crystal; space group; functional; permittivity at 633 nm (ε1); permittivity at 633 nm (ε2)
La3RhIn3Si2; P-62m; DFT-r2SCAN; 7.0; 27
La2MgCu4Zn3; P-4m2, tetragonal; DFT-r2SCAN; -9.1; 9.6